Simulation summary

At the HISS level, a Ge dangling bond (backed by three Ge) near the interface of SiO2 on Ge(001) (1.1 Å into the Ge from interface 2, total charge +1, reaction: Ge-H + H in a bond of the channel → bare Ge + H2) (remark: one path at one site in one model; not checked against measurements) shows an E_rel of the initial state (ref. neutral DB alone, H2(g) and one hole at the Ge VB edge) of 0.11 eV and an energy of the transition state with respect to a lone neutral dangling bond, a free H2 molecule and a hole at the Ge VBM of 1.15 eV. According to r²SCAN, an H atom (of a hydroxyl; nearest O at 0.984 and 1.83 Å; its O has Zn at 2.03 Å (which has 5 O), In at 2.27 Å (6 O), In at 2.36 Å (5 O)) at interstitial H (charge +1; as a hydroxyl; nearest metals Zn at 2.5 Å, Zn at 2.6 Å, Zn at 2.6 Å, In at 2.6 Å and In at 2.8 Å) in a-InZnO (In:Zn = 1:1) (remark: such values missed their lab check, which had only other elements; a learned potential made the glass) has a ²H quadrupole coupling constant C_Q of 0.235 MHz and a ηQ of 0.03. According to r2SCAN molecular dynamics, the recoil ejection of Si from the surface of originally bare β-Si3N4(10-10) where 2 N were replaced by 3 O at 3.0 per nm² (outward kick perpendicular to the surface on the Si atom (2 Si-N plus 2 Si-O surface bonds, 0.88 Å below the top atom), 1.32 nm² supercell at 0 K, one trajectory after 21.42 eV recoil) has a vertical rise Δz of Si at 41.48 fs of 3.55 Å, a vertical rise Δz of Si at 52.23 fs of 4.06 Å, a vertical rise Δz of Si at 64.78 fs of 4.54 Å, a vertical rise Δz of Si at 81.27 fs of 5.07 Å and a vertical rise Δz of Si at 99.15 fs of 5.57 Å. According to HSE, O-site F complexed with O-site N in corundum (Al2O3) (charge +1, spin 1/2, about C1 symmetry, nucleus: Al with 5 O at 1.82 to 2.03 Å and 1 N at 2.10 Å, 2.1 Å from the atom with the most spin) (remark: the isotropic part lacks core polarization) has a ²⁷Al Fermi contact coupling A_iso of 7.70 MHz and a ²⁷Al dipolar hyperfine coupling b (A∥ = a_iso + 2b) of 4.45 MHz.